DFT results

compound; system; method; remark; result
amorphous SiO2 with 4.1×10¹⁴ OH/cm²; "reaction O-H* + RuO4 → O-RuO3(OH)* at a full inhibitor layer of butylphosphonic acid (bound by BuPO3H2 + OH* → PC4H10O3* + H2O; 3.4 per nm²), 1.45 nm² cell, gas at 10 Pa"; transition-state theory on optB88-vdW//r2SCAN+rVV10; "not checked against measurements; one patch of a glass that a learned potential made; the slab has a lower form; with estimated vibrations"; common logarithm of the forward reaction rate coefficient (per second, from the adsorbed state) at 250 °C -6.6
amorphous Si3N4, surface groups: 4.3 NH2/nm² + 4.3 NH/nm²; "reaction [C2H2N3]* + MoO2Cl2 → Cl* + [C2H2N3]MoO2Cl at a full inhibitor layer of 1,2,4-triazole (bound by triazole + NH2* → C2H2N3* + NH3; 3.4 per nm²), less one molecule per cell,, 1.16 nm² cell, gas at 10 Pa"; transition-state theory on optB88-vdW//r2SCAN+rVV10; "not checked against measurements; its edge-sharing tetrahedra may be unusually reactive; one patch of a glass that a learned potential made; the slab has a lower form; with estimated vibrations"; common logarithm of the forward reaction rate coefficient (per second, from the adsorbed state) at 400 °C -7.4
amorphous Al2O3 with 7.2×10¹⁴ OH/cm²; "reaction O-H* + Hf(NMe2)4 → O-Hf(NMe2)3* + HNMe2 (Hf(NMe2)4 = tetrakis(dimethylamido)hafnium) at a full inhibitor layer of ethanol (bound by EtOH + OH* → C2H5O* + H2O; 5.4 per nm²), less one molecule per cell,, 1.11 nm² cell, gas at 10 Pa"; transition-state theory on optB88-vdW//r2SCAN+rVV10; "not checked against measurements; from a constrained structure, not a true saddle; one patch of a glass that a learned potential made; the slab has a lower form; with estimated vibrations"; common logarithm of the forward reaction rate coefficient (per second, from the adsorbed state) at 250 °C -3.9
amorphous HfO2 with 6.7 OH per nm²; "reaction O-H* + Hf(MeCp)2Me2 → O-Hf(MeCp)2Me* + CH4 (Hf(MeCp)2Me2 = dimethylbis(methylcyclopentadienyl)hafnium) at a full inhibitor layer of aniline (bound by aniline + OH* → C6H6N* + H2O; 4.2 per nm²), less one molecule per cell,, 1.19 nm² cell, gas at 10 Pa"; transition-state theory on HSE06-D3(BJ)//r2SCAN+rVV10; "not checked against measurements; a surface atom is drawn up, over an unknown barrier; an unconfirmed saddle; one patch of a glass that a learned potential made; with estimated vibrations"; common logarithm of the forward reaction rate coefficient (per second, from the adsorbed state) at 250 °C -9.7
clean (0001) surface of ruthenium; "reaction Hf(NEtMe)4 → Hf(NEtMe)3* + NEtMe* (Hf(NEtMe)4 = tetrakis(ethylmethylamido)hafnium) at a full inhibitor layer of ethanol (bound by EtOH → C2H5O* + ½ H2; 5.7 per nm²), less one molecule per cell,, 1.57 nm² cell, gas at 10 Pa"; transition-state theory on optB88-vdW//r2SCAN+rVV10; "not checked against measurements; from a constrained structure, not a true saddle; the inhibitors move aside, over an unknown barrier; with estimated vibrations"; common logarithm of the forward reaction rate coefficient (per second, from the adsorbed state) at 250 °C 0.7